Calculated properties

crystal, system, functional, remark, layer-projected weight of the conduction band minimum (CBM) on layer 5 from the bottom [%], layer-projected weight of the conduction band minimum (CBM) on layer 6 from the bottom [%]
6-layer WSe2 stack with AbA CaC AbA BcB CaC AbA stacking, "stacking listed bottom to top, anions in uppercase", rev-vdW-DF2 with spin-orbit coupling, not checked against measurements, 3, 0.00